First-principles data

formula & symmetry & system & functional & remark & result \\
\hline
TaSr$_6$O$_8$ & #225 & - & hybrid DFT (HSE06) & - & density of states within about 0.4 eV of the Fermi level 0.217 states/eV per atom \\
Sc3Te4 & I-43d & on the lattice of Np3Te4 & DFT (PBEsol) & - & density of states within about 0.4 eV of the Fermi level 0.972 states/eV per atom \\
Nb$_3$TiSi$_2$Sn$_2$ & #164 & P$\bar{3}$m1 configuration, 5% heteroatomic pairs & SCAN & - & density of states within about 0.4 eV of the Fermi level 0.478 states/eV per atom \\
Co2PtPd & P4/mmm & spins ferromagnetic & hybrid DFT (HSE06) & - & density of states within about 0.4 eV of the Fermi level 0.432 states/eV per atom; spin polarisation near the Fermi level -50.75 %; largest spin moment on one atom 2.384 μB \\
ZrSnPtSe3Te3 & Cm & - & r2SCAN+D3(BJ) & - & density of states within about 0.4 eV of the Fermi level 0.183 states/eV per atom \\
bilayer strontium ruthenate & #139 & -1% biaxial strain parallel to (110) & r2SCAN+D3(BJ) & - & density of states within about 0.4 eV of the Fermi level 0.248 states/eV per atom; spin polarisation near the Fermi level -81.74 %; largest spin moment on one atom 1.248 μB \\
C$_6$I$_2$N$_4$Se$_2$ & #14 & 6 GPa & r2SCAN+D3(BJ) & - & density of states within about 0.4 eV of the Fermi level 0.154 states/eV per atom \\
Sr2Y2CuAgO8 & Amm2 & - & vdW-DF3-opt2 & - & density of states within about 0.4 eV of the Fermi level 0.234 states/eV per atom \\
Ti5B6 & Cmmm & - & DFT (r2SCAN) & - & density of states within about 0.4 eV of the Fermi level 0.429 states/eV per atom \\
Cu$_2$PdFe & #119 & magnetic ordering: UUD & DFT-LDA & - & density of states within about 0.4 eV of the Fermi level 0.837 states/eV per atom; spin polarisation near the Fermi level -19.08 %; largest spin moment on one atom 2.777 μB; energy relative to the parallel start 66.09 meV per Fe atom \\
CoLaGe & #129 & FM state & HISS & - & density of states within about 0.4 eV of the Fermi level 0.369 states/eV per atom; spin polarisation near the Fermi level 9.44 %; largest spin moment on one atom 1.859 μB \\
Zn$_2$Pd$_5$Cd & #139 & - & TM & - & density of states within about 0.4 eV of the Fermi level 0.363 states/eV per atom \\
TiHf$_3$S$_5$Se$_3$ & #156 & - & DFT-LDA & - & density of states within about 0.4 eV of the Fermi level 0.182 states/eV per atom \\
calcium cobalt copper oxide Ca$_{2}$CoCuO$_{4}$ & Immm & ordering with Immm symmetry, 50% of pairs unlike & BEEF-vdW & - & density of states within about 0.4 eV of the Fermi level 0.535 states/eV per atom; spin polarisation near the Fermi level -32.75 %; largest spin moment on one atom 2.362 μB \\
PbHg3Te4 & Cm & - & hybrid DFT (HSE06) & doubtful: a label or description may not fit the structure that was computed & density of states within about 0.4 eV of the Fermi level 0.173 states/eV per atom \\
LuCu2O4 & I41/a & +1% uniaxial strain along [001] & DFT (r2SCAN) & - & density of states within about 0.4 eV of the Fermi level 0.248 states/eV per atom; spin polarisation near the Fermi level 88.15 %; largest spin moment on one atom 0.319 μB; energy relative to the unstrained cell 0.993 meV/atom; uniaxial stress, positive in tension 3.349 GPa \\